- YHOS (P21/m), (010) surface, 9.7 Å film: r2SCAN+D3(BJ)-ATM IP 5.1 eV
- ordered CuS₀.₅Te₀.₅ (I-42d), (110) slab, 7.7 Å film: BEEF-vdW work function 5.5 eV
- RuNi₄Al₅ (P4/mmm): r2SCAN formation energy from the elements -0.7 eV/atom
- Cd₃ZnSTe₃ (Amm2): HSE06 lattice parameter a 4.422 Å, lattice parameter b 8.958 Å, c-axis lattice parameter 12.57 Å
- ordered Ga₀.₅Al₀.₅N, film, in (010) orientation,, about 8 Å thick: LDA IP 5.0 eV
- CaMgP₂Se₆ (R3), two-dimensional crystal, 3 layers: vdW-DF-cx IP 6.2 eV
- NiAl8 (I4/mmm), neutral Al vacancy (next to 11 Al and 1 Ni), 27-atom cell: PBEsol N(E) within ~0.4 eV of EF 0.455 states/eV per atom
- MoRu3Al2 (P4/mmm), (101) surface, 8.5 Å film: PBEsol N(E) within ~0.2 eV of EF 0.754 states/eV per atom
- HfSSe (C2/m), sheet, 5 layers: HISS calculated smallest direct gap 1.843 eV, hole conductivity effective mass (directional harmonic mean) 0.224 m_e
- PdSeO₃ (C2/m): rVV10 mean interlayer distance 5.831 Å
- HgPtCl₆ (C2/m), two-dimensional crystal, 1 layer: rVV10 electron affinity 5.8 eV
- HfTa₂Pt₂S₁₀ (P-1), substitutional As on the S site (AsS) (next to 1 Hf and 2 Ta), 1 in 20: optPBE-vdW N(E) within ~0.4 eV of EF 0.293 states/eV per atom
- TaMo3S6Te2 (Cm): r2SCAN+D3(BJ) volumetric mass density 6.305 g/cm3, mean NN distance 2.462 Å, lattice parameter a 26.58 Å, lattice parameter b 3.245 Å, c-axis lattice parameter 5.710 Å, interaxial angle β in the conventional cell 101.5 °
- YCo₄Sn₆ (I-42m): PBEsol lattice parameter a 6.604 Å, c-axis lattice parameter 9.294 Å, volumetric mass density 8.495 g/cm3, mean NN distance 2.551 Å, shortest nearest-neighbor distance 2.482 Å
- V₂Ti₂O₇ (C2/m): r2SCAN average volume per atom 12 Å³/atom
- RbInP (C2/m), neutral missing In atom (VIn), 36-atom cell, from the pure elements: PBEsol defect formation enthalpy ΔHf 2.6 eV